Simulation summary

Task: estimate the GGA-PBEsol result for the band of the scissor of NH2 bonded to Si (5 modes per cell) at the reacting site before the step N-H* + Hf(NMe2)4 → N-Hf(NMe2)3* + HNMe2 on β-Si3N4(0001) with NH2 and NH coverages of 6.0 and 6.0 nm⁻² (cell area 1.5 nm²) (remark: not checked against measurements; rough, from few k-points).
Answer: infrared intensity (per cell, summed over both in-plane directions) 42 km/mol

Task: estimate the r²SCAN+rVV10 result for the etch step (*Cl)2(*O)2(*OH)InCl → the surface without it + InCl3(g) (InCl3 leaving; once the site has reacted with 3 HCl) on bare (111) surface of cubic bixbyite In2O3 (1.78 nm² surface cell).
Answer: highest occupied level of the slab (before the step, relative to vacuum) -6.95 eV and lowest unoccupied level of the slab (before the step, relative to vacuum) -5.53 eV

Q: What does GGA-PBEsol give for GaN in F-43m (in shear on (111) along [11-2], other stresses relaxed) (remark: not checked against measurements; another distortion may set in much earlier)?
A: The engineering shear strain at the peak stress is 45.5 %.

Q: What does r²SCAN+rVV10 give for a Pca2_1 ZrO2 (011) slab in vacuum (8 cation layers) (polarized along c, with F⁻ and H⁺ adsorbed on the positive and negative surfaces respectively, each at a coverage of 1 per 38 Å²) (remark: not checked against measurements; the bare film is only metastable)?
A: The energy change from the bare film (per pair of charges put on the faces, taking up HF, negative if favorable) is -3.418 eV.

Task: estimate the rev-vdW-DF2 on r²SCAN+rVV10 geometries result for the reaction Ca-O + HF → Ca-F + H-O of one molecule with one Ca-O bond in CaMgSi2O6 in the amorphous state (attack at Ca in 6-fold O coordination, breaking a typical 2.26 Å bond to O, which has 1 Si and 3 Ca nearest neighbors and bond angles of 90°, 117° and 127° with that bond) (remark: the same calculation in r2SCAN+rVV10 missed its lab check on reaction energies; a learned potential made the glass; other bonds change too; the search is unsure in glasses with a metal; the molecule falls apart with no barrier; the attacked bond doesn't fully break; includes a lasting rearrangement of the glass).
Answer: reaction energy (from the free gas and the empty glass, negative if favourable) -0.01 eV

Task: estimate the transition-state theory on r²SCAN+rVV10 with PBEsol's prefactor result for a single Bi adatom at a B step (with a triangular microfacet) of Hf(0001) (remark: this method missed its lab check on barriers; the slab's magnetism may be an artefact; the prefactor is assumed, and may be tenfold off).
Answer: rate per path of descending the step by exchange (25 °C) 3.7e+08 s⁻¹, rate per path of descending the step by exchange (100 °C) 1.8e+09 s⁻¹, rate per path of descending the step by exchange (250 °C) 1.1e+10 s⁻¹ and rate per path of descending the step by exchange (400 °C) 3.1e+10 s⁻¹

Q: What does GGA-PBEsol give for polar orthorhombic (Pca21) ZrO2 with Be on 3.12% of the cation sites and compensating vacancies on 1.56% of the O sites ((001) film at -2% biaxial strain, one quasi-random Zr31BeO63 cell, uniform polarization reversal through the tetragonal structure) (remark: not checked against measurements)?
A: The switching barrier is 18.1 meV per formula unit, the energy of the reversed state relative to the start, with the dopants left in place is 3.4 meV per formula unit and the spontaneous polarization (half the charge switched along c) is 54.6 μC/cm².

Task: estimate the LAK on r²SCAN geometries result for an O atom (bonded to 1 Ga and 2 Zn; 2.99 Å from the defect) at interstitial H (charge -1; as H on metal; nearest metals Zn at 1.7 Å, Zn at 1.8 Å, Zn at 2.9 Å, Zn at 3.0 Å and Ga at 3.1 Å) in amorphous ternary oxide containing gallium and zinc in a mole ratio of 1 to 5 (remark: such values missed their lab check; a learned potential made the glass; usually not the lowest form at this charge).
Answer: quadrupole coupling C_Q of ¹⁷O 4.18 MHz

Task: estimate the r²SCAN result for interstitial F in non-crystalline Ga-Zn oxide of metal ratio Ga:Zn = 1:2 (site where it relaxes to a fluoride ion in the -1 charge state, d(F–Ga) = 1.96 Å, d(F–Zn) = 2.05, 2.42 Å, E_F = E_C, μ_F = ½E(F2)) (remark: a learned potential made the glass; not checked against measurements; one site in one model).
Answer: formation energy (charge -1) -3.19 eV

Q: What does transition-state theory on HSE06//r²SCAN+rVV10 with r²SCAN+rVV10's prefactor give for isolated Co_ad on H:Si(100)-(2×1) (one Si–H bond per dimer atom) (remark: the same calculation in r2SCAN+rVV10 missed its lab check on barriers; it lies within the top layers, so is no ordinary adatom; the saddle lies beneath the surface)?
A: The rate per path of hopping in the easiest direction (25 °C) is 390 s⁻¹, the rate per path of hopping in the easiest direction (100 °C) is 44000 s⁻¹, the rate per path of hopping in the easiest direction (250 °C) is 9.9e+06 s⁻¹ and the rate per path of hopping in the easiest direction (400 °C) is 2e+08 s⁻¹.

Task: estimate the DD-RSH-CAM result for La on Ge's site in rutile GeO2 in P42/mnm.
Answer: distance from the La atom to its nearest neighbour, O (charge +1) 2.22 Å, displacement of the La atom from the lattice site (charge +1) 0.43 Å, distance from the La atom to its nearest neighbour, O (charge 0) 2.14 Å, displacement of the La atom from the lattice site (charge 0) 0.41 Å, distance from the La atom to its nearest neighbour, O (charge -1) 2.17 Å and displacement of the La atom from the lattice site (charge -1) 0.32 Å

Task: estimate the HSE result for a C atom (bonded to 1 C at 1.56 Å and 3 Si at 1.91 to 1.94 Å; 1.7 Å from the defect's centre; 6.3 Å into the 4H-SiC from the interface at the Si face (0001) of 4H-SiC) at a Si vacancy (charge +1; spin moment 1 μB; 5.8 Å into the 4H-SiC from the interface at the Si face (0001) of 4H-SiC) in a stack of SiO2 on the polar faces of 4H-SiC (remark: one small model of the interface; atoms move off their sites).
Answer: intrinsic-atomic-orbital (IAO) charge of C (ground state) -0.76 e

Q: What does HISS give for S on O's site in β-Ga2O3 in C2/m (on the O site with 3 Ga neighbours at a mean 1.91 Å, net spin 1 μB at charge +1 and 0 μB at charge 0) (remark: one charge is never the lowest (negative U); this method missed its lab check)?
A: The transition level above valence band (+1/0) is 1.61 eV and the transition level below conduction band (+1/0) is 3.78 eV.

Q: What does r²SCAN ΔSCF on r²SCAN+rVV10 geometries give for a Br atom (in Br3Si; bonded to Si) of reacted SiBr4 (split into Br3Si (on Hf and O) and Br (on Hf)) on surface-hydroxylated m-HfO2(-111) (2.3 OH_t and 2.3 OH_br per nm²) (surface coverage 0.76 nm⁻²) (remark: not checked against measurements; other products may be lower)?
A: The core-level Br 3d5/2 binding-energy shift (relative to Br bonded to Si in gaseous SiBr4) is -2.66 eV, the initial-state part of the Br 3d5/2 shift (relative to Br bonded to Si in gaseous SiBr4) is -1.58 eV and the final-state (screening) part of the Br 3d5/2 shift (relative to Br bonded to Si in gaseous SiBr4) is -1.08 eV.

Q: What does r²SCAN give for interstitial Ar in TaC in Fm-3m (Ar takes a site of C and pushes that atom out, under 1 bar of Ar, if no compound forms) (remark: not checked against measurements; the small cell strains the interstitial, raising its energy)?
A: The log10 of the solubility in Ar atoms per host atom (100 °C) is -198.2, the log10 of the solubility in Ar atoms per host atom (400 °C) is -112.5 and the log10 of the solubility in Ar atoms per host atom (800 °C) is -72.8.

Q: What does HSE06 at r²SCAN's lattice give for a C(As)-Ga(As) pair in gallium monoarsenide (GaAs) (charge +1, Cs symmetry, local vibrational mode: the highest of 3) (remark: the structure may be metastable in r2SCAN; the ground state's spin is unsure)?
A: The harmonic wavenumber (64-site cell, one k-point) is 611 cm-1.

Task: estimate the r²SCAN + Landauer transport result for Co-decorated Σ5 (310)[001] symmetric tilt GB in face-centred cubic Ir (substitutional at Ir site, 1.07 solute atoms/nm²) (remark: this method missed its lab check on pure metals' clean boundaries; the solute hardly binds there; the solute's site lies off the boundary plane; what a magnetic solute adds depends strongly on the functional; the functionals differ on the solute's moment; may not be converged).
Answer: specific resistance of one spin channel alone (spin up) 1.61 fΩ m² and specific resistance of one spin channel alone (spin down) 1.62 fΩ m²

Q: What does r²SCAN give for an In atom (bonded to 5 O; 3.57 Å from the defect) at an O vacancy holding one H (charge +1; as H on metal; the missing O was bonded to 4 In; nearest metals In at 2.0 Å, In at 2.0 Å, In at 2.3 Å, In at 3.6 Å and In at 3.6 Å) in amorphous In-Ga-Zn-O (In:Ga:Zn = 5:1:3) (remark: such values missed their lab check, which had only other elements; a learned potential made the glass)?
A: The quadrupole coupling C_Q of ¹¹⁵In is -334 MHz and the field-gradient asymmetry η is 0.19.

Q: What does HSE06//r²SCAN+rVV10 give for an otherwise bare anatase TiO2(001) slab carrying 10.9 adsorbed HBr per nm² (1.28 nm² surface cell) (remark: a lower structure may exist; a rebuilt layer, which a real surface needn't reach; the starting surface has a lower form)?
A: The shift of the vacuum level from the unmodified surface (against the potential deep in the slab) is 1.01 eV.

Task: estimate the collision-limit rate theory on PBE0-D3(BJ)//ωB97X-D3(BJ) result for the protolytic elimination of HF from Al(NH2)2F + NH3 to form Al(NH2)3 in the gas phase (remark: the same calculation in ωB97M-V missed its lab check on rates; no saddle was found, and the real rate may be far lower).
Answer: log10 of an upper bound on the rate constant in cm³ molecule⁻¹ s⁻¹ (100 °C, high-pressure limit) -23.6, log10 of an upper bound on the rate constant in cm³ molecule⁻¹ s⁻¹ (200 °C, high-pressure limit) -20.5, log10 of an upper bound on the rate constant in cm³ molecule⁻¹ s⁻¹ (300 °C, high-pressure limit) -18.6 and log10 of an upper bound on the rate constant in cm³ molecule⁻¹ s⁻¹ (400 °C, high-pressure limit) -17.1

Task: estimate the ωB97M-V/SMD//B3LYP-D4 with no outer waters result for the aqueous conversion of [Ti(C2O4)2(H2O)3] (pentagonal bipyramidal, singlet, ligand bound by 4 carboxyl O) to [TiO(C2HO4)2(H2O)2] (pentagonal bipyramidal, singlet, ligand bound by 4 carboxyl O, protonated at carboxyl O ×2) (balanced by liquid water; ligand, in any protonation state: oxalate) (remark: not checked against measurements).
Answer: standard Gibbs energy change at 25 °C 3.6 kJ/mol

Task: estimate the r²SCAN on r²SCAN+rVV10 geometries result for one N2 molecule in silicon-rich hydrogenated amorphous silicon nitride (SiN:H) with 13% H (modelled as Si52N56H16) (at one cell's lowest site, centred 2.24 Å from the nearest atom of the undisturbed glass, closest contact N to H 2.14 Å) (remark: not checked against measurements; the glass is a bond-switching model; for the intact gas, which may also react with the glass).
Answer: solution energy (from the free gas, negative if bound) 0.42 eV

Task: estimate the G0W0@ωB97X-D3(BJ)//ωB97X-D3(BJ) result for gaseous YH(vinyl)2 (name: hydridodivinylyttrium) (remark: not checked against measurements).
Answer: binding energy of occupied level 7 (counted from the highest, with levels of like energy grouped) 18.8 eV, binding energy of occupied level 8 (counted from the highest, with levels of like energy grouped) 24.0 eV, binding energy of occupied level 9 (counted from the highest, with levels of like energy grouped) 31.9 eV and binding energy of occupied level 10 (counted from the highest, with levels of like energy grouped) 32.6 eV

Q: What does r²SCAN ΔSCF on r²SCAN+rVV10 geometries give for an Al atom (bonded to 3 C, and to N of the surface) of intact adsorbed AlMe3 on AlN(10-10), with one NH2 on each top Al and one H on each top N (coverage 1.08 per nm²) (remark: its lab check passed, but had no case like this; its calibration, in a metal, may not carry over)?
A: The core-level Al 2p3/2 binding energy (from the vacuum level of the adsorbate-free surface, calibrated to one measured line) is 76.25 eV.